Computed values

Compound	Symmetry	Method	Computed E_gap [eV]
CuTcO4	P21/c	HSE	0.95
C2H6ON2	P21/c	r²SCAN+rVV10	5.55
Ba2 Ni1 O6 Ti1	R3m	HSE	2.70
TlSr2Cl5	P21/c	HSE	5.23
Ga1 N3 Ti3	P4/nmm	r²SCAN	0.00
GaC2H6TeBr	P1	DD-r²SCANH with spin-orbit coupling	3.24
Be2SnGeAs4	P2221	HSE	1.22
As2 Ge1 Ir2 Pt2 Rb2 Si1	C2	GGA-PBEsol	0.00
S32 V17	P-3m1	HSE	0.45
alpha-silver orthovanadate	-	r²SCAN+rVV10	1.08
Li2FeO2	C2/m	r²SCAN+U	2.75
Co5 Ni2 Pt5	P-1	r²SCAN	0.00